First-principles data

## BN in F-43m, Zr on B's site, charge +1, no free-carrier scattering, 1e20 defects/cm³, 300 K, relaxation-time approximation
HSE06 (partly with r²SCAN force constants) + T-matrix and Boltzmann transport results
remark: the same calculation in r2SCAN missed its lab check on dopants that give free carriers; the defect's scattering is probably a little low; from a small supercell, whose images affect the defect strongly
phonon frequency f_50 at 50% of the accumulated κph: 12 THz
phonon MFP at 50% thermal conductivity accumulation: 80 nm

## 4H-silicon carbide, point defect Ga_{C}, 4H stacking, hexagonal C position, Q = +2, 3 unpaired electrons per defect, N_def = 1·10²⁰ cm⁻³, RTA solution at 300 K without free-carrier scattering
r²SCAN + T-matrix and Boltzmann transport results
remark: this method missed its lab check on dopants that give free carriers; the defect's scattering is probably a little low; leaves out scattering by the defect's spin or reorientation
phonon frequency f_50 at 50% of the accumulated κph: 2.6 THz
phonon MFP at 50% thermal conductivity accumulation: 1300 nm

## zinc blende indium arsenide in F-43m, arsenic vacancies, charge state +3, free-carrier scattering neglected, defect concentration 1 × 10²⁰ cm⁻³, T = 300 K, RTA
PBEsol (partly with r²SCAN force constants) + T-matrix and Boltzmann transport results
remark: the same calculation in r2SCAN missed its lab check on dopants that give free carriers; the defect's scattering is probably a little low; the host's gap nearly or wholly closes in this functional; a lower structure may have been missed; this charge state may not be the stable one
phonon frequency f_50 at 50% of the accumulated κph: 0.70 THz
phonon MFP at 50% thermal conductivity accumulation: 260 nm

## diamond (carbon), point defect H_{C}, charge state 0, 1 unpaired spin, H displaced from the lattice site, defect density 1e20 cm⁻³, RTA at 300 K
HSE06 (partly with r²SCAN force constants) + T-matrix and Boltzmann transport results
remark: the same calculation in r2SCAN missed its lab check; leaves out scattering by the defect's spin or reorientation; from a small supercell, whose images affect the defect strongly
phonon frequency f_50 at 50% of the accumulated κph: 5.5 THz
phonon MFP at 50% thermal conductivity accumulation: 1500 nm

## zinc blende aluminum arsenide, point defect Ti_{Al}, charge state +1, free-carrier scattering neglected, defect concentration 1 × 10²⁰ cm⁻³, T = 300 K, RTA
PBEsol (partly with r²SCAN force constants) + T-matrix and Boltzmann transport results
remark: the same calculation in r2SCAN missed its lab check on dopants that give free carriers; the defect's scattering is probably a little low
phonon frequency f_50 at 50% of the accumulated κph: 1.6 THz
phonon MFP at 50% thermal conductivity accumulation: 270 nm

## bixbyite indium oxide in Ia-3, point defect Ga_{In}, RTA solution at 300 K, 1×10²⁰ uncharged defects per cm³ on S6 indium positions
PBEsol (partly with r²SCAN force constants) + T-matrix and Boltzmann transport results
remark: the same calculation in r2SCAN missed its lab check
phonon frequency f_50 at 50% of the accumulated κph: 1.5 THz
phonon MFP at 50% thermal conductivity accumulation: 120 nm

## zinc blende gallium arsenide, point defect Cd_{Ga}, charge state -1, free-carrier scattering neglected, defect concentration 1 × 10²⁰ cm⁻³, T = 300 K, RTA
PBEsol (partly with r²SCAN force constants) + T-matrix and Boltzmann transport results
remark: the same calculation in r2SCAN missed its lab check on dopants that give free carriers; the defect's scattering is probably a little low
phonon frequency f_50 at 50% of the accumulated κph: 1.3 THz
phonon MFP at 50% thermal conductivity accumulation: 170 nm

## α-alumina in R-3c, point defect Au_{Al}, charge state +2, free-carrier scattering neglected, defect concentration 1 × 10²⁰ cm⁻³, T = 300 K, RTA
HSE06 (partly with r²SCAN force constants) + T-matrix and Boltzmann transport results
remark: the same calculation in r2SCAN missed its lab check on dopants that give free carriers; the defect's scattering is probably a little low; may not be converged in the phonon mesh
phonon frequency f_50 at 50% of the accumulated κph: 4.6 THz
phonon MFP at 50% thermal conductivity accumulation: 27 nm

## ZnInGaO4 in R3m, Co on Ga's site, ordered model, neutral, 2 unpaired electrons, 1e20 defects/cm³, 300 K, relaxation-time approximation
r²SCAN + T-matrix and Boltzmann transport results
remark: this method missed its lab check; leaves out scattering by the defect's spin or reorientation; the real, disordered material conducts heat much less well
phonon frequency f_50 at 50% of the accumulated κph: 1.7 THz
phonon MFP at 50% thermal conductivity accumulation: 180 nm

## zinc blende Ge0.5Si0.5, point defect Se_{Ge}, modeled as ordered, q = +2 defects at 1E20/cm³, 300 K, single-mode relaxation-time approximation, no phonon scattering by electrons or holes
r²SCAN + T-matrix and Boltzmann transport results
remark: this method missed its lab check on dopants that give free carriers; the real, disordered material conducts heat much less well
phonon frequency f_50 at 50% of the accumulated κph: 1.9 THz
phonon MFP at 50% thermal conductivity accumulation: 830 nm

## rutile tin dioxide, point defect Y_{Sn}, charge state -1, free-carrier scattering neglected, defect concentration 1 × 10²⁰ cm⁻³, T = 300 K, RTA
PBEsol (partly with r²SCAN force constants) + T-matrix and Boltzmann transport results
remark: the same calculation in r2SCAN missed its lab check on dopants that give free carriers; the defect's scattering is probably a little low
phonon frequency f_50 at 50% of the accumulated κph: 2.9 THz
phonon MFP at 50% thermal conductivity accumulation: 61 nm

## MgO in Fm-3m, P on Mg's site, charge +3, no free-carrier scattering, 1e20 defects/cm³, 300 K, relaxation-time approximation
r²SCAN + T-matrix and Boltzmann transport results
remark: this method missed its lab check on dopants that give free carriers; the defect's scattering is probably a little low
phonon frequency f_50 at 50% of the accumulated κph: 5.5 THz
phonon MFP at 50% thermal conductivity accumulation: 38 nm

## wurtzite GaN in P63mc, Ca on Ga's site, charge -1, no free-carrier scattering, 1e20 defects/cm³, 300 K, relaxation-time approximation
HSE06 (partly with r²SCAN force constants) + T-matrix and Boltzmann transport results
remark: the same calculation in r2SCAN missed its lab check on dopants that give free carriers; the defect's scattering is probably a little low
phonon frequency f_50 at 50% of the accumulated κph: 2.5 THz
phonon MFP at 50% thermal conductivity accumulation: 420 nm

## diamond-cubic Ge in Fd-3m, interstitial As, charge -1, no free-carrier scattering, 1e20 defects/cm³, 300 K, relaxation-time approximation
PBEsol (partly with r²SCAN force constants) + T-matrix and Boltzmann transport results
remark: the same calculation in r2SCAN missed its lab check on dopants that give free carriers; from a small supercell, whose images affect the defect strongly; the host's gap nearly or wholly closes in this functional
phonon frequency f_50 at 50% of the accumulated κph: 0.81 THz
phonon MFP at 50% thermal conductivity accumulation: 970 nm

## zinc-blende InP in F-43m, Pb on In's site, charge +1, no free-carrier scattering, 1e20 defects/cm³, 300 K, relaxation-time approximation
HSE06 (partly with r²SCAN force constants) + T-matrix and Boltzmann transport results
remark: the same calculation in r2SCAN missed its lab check on dopants that give free carriers; the defect's scattering is probably a little low
phonon frequency f_50 at 50% of the accumulated κph: 1.2 THz
phonon MFP at 50% thermal conductivity accumulation: 350 nm

## zinc blende boron phosphide, point defect F_{P}, RTA at T = 300 K, 1×10²⁰ cm⁻³ neutral defects, F displaced from the lattice site after relaxation
r²SCAN + T-matrix and Boltzmann transport results
remark: this method missed its lab check
phonon frequency f_50 at 50% of the accumulated κph: 2.9 THz
phonon MFP at 50% thermal conductivity accumulation: 620 nm

## β-Ga2O3 in C2/m, Fe on Ga's site, octahedral Ga site, neutral, 5 unpaired electrons, 1e20 defects/cm³, 300 K, relaxation-time approximation
PBEsol (partly with r²SCAN force constants) + T-matrix and Boltzmann transport results
remark: the same calculation in r2SCAN missed its lab check; leaves out scattering by the defect's spin or reorientation; the change in the bonds probably reaches beyond the atoms calculated
phonon frequency f_50 at 50% of the accumulated κph: 2.2 THz
phonon MFP at 50% thermal conductivity accumulation: 67 nm

## beta-silicon nitride, point defect Sb_{Si}, charge state +1, free-carrier scattering neglected, defect concentration 1 × 10²⁰ cm⁻³, T = 300 K, RTA
HSE06 (partly with r²SCAN force constants) + T-matrix and Boltzmann transport results
remark: the same calculation in r2SCAN missed its lab check on dopants that give free carriers; the defect's scattering is probably a little low; may not be converged in the phonon mesh; this method makes the pure crystal's conductivity far too high
phonon frequency f_50 at 50% of the accumulated κph: 3.1 THz
phonon MFP at 50% thermal conductivity accumulation: 140 nm

## wurtzite AlN in P63mc, Au on Al's site, charge +1, 3 unpaired electrons, no free-carrier scattering, 1e20 defects/cm³, 300 K, relaxation-time approximation
PBEsol (partly with r²SCAN force constants) + T-matrix and Boltzmann transport results
remark: the same calculation in r2SCAN missed its lab check on dopants that give free carriers; the defect's scattering is probably a little low; leaves out scattering by the defect's spin or reorientation; from a small supercell, whose images affect the defect strongly
phonon frequency f_50 at 50% of the accumulated κph: 6.4 THz
phonon MFP at 50% thermal conductivity accumulation: 66 nm

## cubic BAs in F-43m, F on As's site, charge -1, 1 unpaired electron, F relaxed off the site, no free-carrier scattering, 1e20 defects/cm³, 300 K, relaxation-time approximation
HSE06 (partly with r²SCAN force constants) + T-matrix and Boltzmann transport results
remark: the same calculation in r2SCAN missed its lab check on dopants that give free carriers; leaves out scattering by the defect's spin or reorientation
phonon frequency f_50 at 50% of the accumulated κph: 1.9 THz
phonon MFP at 50% thermal conductivity accumulation: 680 nm

## silicon-I, point defect Mg_{i}, charge state +2, free-carrier scattering neglected, defect concentration 1 × 10²⁰ cm⁻³, T = 300 K, RTA
r²SCAN + T-matrix and Boltzmann transport results
remark: this method missed its lab check on dopants that give free carriers
phonon frequency f_50 at 50% of the accumulated κph: 2.0 THz
phonon MFP at 50% thermal conductivity accumulation: 1100 nm

## zinc blende aluminum phosphide, point defect O_{P}, q = +1, O relaxed off-site, no electron–phonon scattering, defect density 1e20 cm⁻³, T = 300 K, relaxation time approximation
PBEsol (partly with r²SCAN force constants) + T-matrix and Boltzmann transport results
remark: the same calculation in r2SCAN missed its lab check on dopants that give free carriers; the defect's scattering is probably a little low
phonon frequency f_50 at 50% of the accumulated κph: 2.0 THz
phonon MFP at 50% thermal conductivity accumulation: 270 nm

## zinc blende gallium phosphide in F-43m, point defect As_{Ga}, 1e20 neutral defects per cm³ at 300 K, in the relaxation time approximation
r²SCAN + T-matrix and Boltzmann transport results
remark: this method missed its lab check
phonon frequency f_50 at 50% of the accumulated κph: 1.5 THz
phonon MFP at 50% thermal conductivity accumulation: 140 nm

## zinc-blende GaSb in F-43m, Si on Ga's site, charge +1, no free-carrier scattering, 1e20 defects/cm³, 300 K, relaxation-time approximation
r²SCAN + T-matrix and Boltzmann transport results
remark: this method missed its lab check on dopants that give free carriers; the defect's scattering is probably a little low
phonon frequency f_50 at 50% of the accumulated κph: 1.1 THz
phonon MFP at 50% thermal conductivity accumulation: 600 nm

## rutile germanium dioxide, relaxation time approximation (RTA), T = 300 K
HSE06 (partly with r²SCAN force constants) + Boltzmann transport (3- and 4-phonon and isotope scattering) results
phonon frequency f_10 at 10% of the accumulated κph: 1.1 THz
phonon frequency f_50 at 50% of the accumulated κph: 4.1 THz
phonon frequency f_90 at 90% of the accumulated κph: 9.9 THz